DFT results

compound, symmetry, system, functional, result
InGaPAs, P-4m2, "Mg substituting for Ga, under +1.5% of biaxial strain in the (001) plane (on the ordered crystal's own axes), 1 in 8", PBE, theoretical widest gap near the Fermi level 0.556 eV; theoretical gap between filled and empty levels 0.000 eV
TaNb2N3, Cm, "(010) surface, 7.3 Å film", PET-OMAD-S (machine-learned potential), surface energy 2.9 J/m²
SbO, "Pm-3m, No. 221", -, r2SCAN+rVV10, density of states within about 0.4 eV of the Fermi level 0.217 states/eV per atom
Cd2Hg3SeTe4, "Imm2, No. 44", "(100) slab, 6.8 Å film", PBE, theoretical smallest direct gap 1.075 eV
Hg2SeTe, "P3m1, No. 156", -, PBEsol, lattice constant a 4.470 Å; lattice constant c 7.321 Å; density 7.968 g/cm³; mean distance to the nearest neighbour 2.699 Å; shortest distance between two atoms 2.655 Å
TiWN, "P3m1, No. 156", "(11-20) slab, 7.5 Å film", PET-MAD-S 1.6 (machine-learned potential), surface energy 3.0 J/m²
SnSi5C6, "R3, No. 146", "Ga atom occupying a Sn lattice site, 1 in 4", PET-OMat-S+D3(BJ) (machine-learned potential), substitution energy -0.6 eV
HfGeN2O, Cc, "(010) surface, 12.5 Å film", SevenNet-l3i5 (machine-learned potential), surface energy 1.2 J/m²
Ru2PS2Br, P21, "Te substituting for Br, 1 in 4", r2SCAN, substitution energy 0.4 eV
Ga2AlAs3, "I-4m2, No. 119", "(100) slab, 8.1 Å film", PBE, electron affinity 4.0 eV
CdHgZnS3, "Cm, No. 8", -, PBE, volume 24 Å³ per atom
TaW2ZrSeS7, "Pm, No. 6", -, r2SCAN+D3(BJ), density of states within about 0.4 eV of the Fermi level 0.405 states/eV per atom; energy of mixing from TaW2ZrS8 and TaW2ZrSe8 in the Pmm2 structure 6.869 meV/atom